First-principles data

Compound, Space group, System, Theory, Atomic spin population (Voronoi partitioning) [electrons]
wurtzite GaN, P63mc, "Mn on Ga's site next to interstitial F, charge 0, spin 3/2, about Cs symmetry, nucleus: Mn with 1 F at 1.82 Å and 4 N at 1.92 to 2.02 Å, part of the defect and with the most spin", DD-PBE0 on HSE06 geometries, 3.138